Calculated properties

Calculations on an isolated system of one neutral helium atom and one neutral iridium atom (lowest electronic state found, relative to the separate atoms) with scalar-relativistic ωB97M-V (remark: not checked against measurements; lacks spin-orbit coupling, which matters here) yield a potential energy of interaction with the atoms 0.6 Å apart of 141.1 eV, a potential energy of interaction with the atoms 0.7 Å apart of 81.15 eV, a potential energy of interaction with the atoms 0.8 Å apart of 47.73 eV, a potential energy of interaction with the atoms 0.9 Å apart of 28.21 eV, a potential energy of interaction with the atoms 1 Å apart of 16.54 eV and a potential energy of interaction with the atoms 1.1 Å apart of 9.575 eV.